* Bi3 Li1 O7 Si1 (P63, no. 173), (10-11) facet: r2SCAN surface energy 0.62 J/m2